{"compound": "Cu2YLaGeSi", "space_group": "P3m1, trigonal", "method": "DFT (r2SCAN)", "width of hyperbolic range [eV]": 0.00, "mean interband ε2 from 800 to 2500 nm": 26}
{"compound": "Mg-Ag-Ga compound Mg2AgGa", "space_group": "P4/mmm, tetragonal", "method": "DFT (r2SCAN)", "interband ε2 (0.5 eV)": 74, "interband ε2 (0.75 eV)": 32, "interband ε2 (1 eV)": 30, "interband ε2 (1.25 eV)": 51, "interband ε2 (1.5 eV)": 27, "interband ε2 (2 eV)": 8.8}
{"compound": "strontium gold germanide Sr3Au3Ge2", "space_group": "Cmcm, orthorhombic", "method": "DFT (r2SCAN)", "electrons per atom (filled shells, Au 5d)": 9.7, "band centre from the Fermi level (filled shells, Au 5d) [eV]": -4.74, "electrons per atom (filled shells, Ge 4s)": 1.7, "band centre from the Fermi level (filled shells, Ge 4s) [eV]": -8.29, "electrons per atom (filled shells, Ge 4p)": 3.7, "band centre from the Fermi level (filled shells, Ge 4p) [eV]": -2.24}
{"compound": "Sr3OSe2", "space_group": "C2/c, monoclinic", "method": "r2SCAN+rVV10", "electron mass (at 6° from a) [m_e]": 0.24, "electron mass (at 6° from the normal to the ab plane) [m_e]": 0.27, "electron mass (along b) [m_e]": 0.36}
{"compound": "Y-Cu-Al compound Y2CuAl", "space_group": "Fm-3m, cubic", "method": "DFT (r2SCAN)", "interband ε2 (0.5 eV)": 65, "interband ε2 (0.75 eV)": 30, "interband ε2 (1 eV)": 15, "interband ε2 (1.25 eV)": 23, "interband ε2 (1.5 eV)": 22, "interband ε2 (2 eV)": 16}
{"compound": "L12 Co3V", "method": "DFT (r2SCAN)", "interband ε2 (0.5 eV)": 51, "interband ε2 (0.75 eV)": 57, "interband ε2 (1 eV)": 45, "interband ε2 (1.25 eV)": 52, "interband ε2 (1.5 eV)": 50, "interband ε2 (2 eV)": 47}
{"compound": "FePtCl6·6H2O", "space_group": "P-1", "method": "r2SCAN+U+rVV10", "magnetic moment [μB/atom]": 0.2}
{"compound": "La6Zn5Si", "space_group": "Cmmm", "method": "DFT (r2SCAN)", "interband ε2 (3 eV)": 11, "interband ε2 (5 eV)": 5.4}
{"compound": "Rb3Cu2VCl9", "space_group": "P-3m1", "method": "r2SCAN+U+rVV10", "electrons per atom (filled shells, Cl 3p)": 5.6, "band centre from the Fermi level (filled shells, Cl 3p) [eV]": -3.35}
{"compound": "Ca-Zn-Al compound Ca3ZnAl4", "space_group": "Pmmn, orthorhombic", "method": "DFT (r2SCAN)", "nearest neighbours (Zn–Al) [Å]": 2.58, "nearest neighbours (Ca–Zn) [Å]": 2.91}
{"compound": "VSe4At", "space_group": "C2/c, monoclinic", "method": "r2SCAN+rVV10", "magnetic moment [μB/atom]": 0.0}
{"compound": "La2MgPd4Ge3", "space_group": "P-4m2", "method": "DFT (r2SCAN)", "plasma frequency [eV]": 3.57, "rms Fermi velocity [×10⁵ m/s]": 4.74, "resistivity times mean free path [×10⁻¹⁶ Ω m²]": 19.3, "lowest plasma frequency [eV]": 2.32, "highest plasma frequency [eV]": 4.05, "resistivity times mean free path along best axis [×10⁻¹⁶ Ω m²]": 15.1}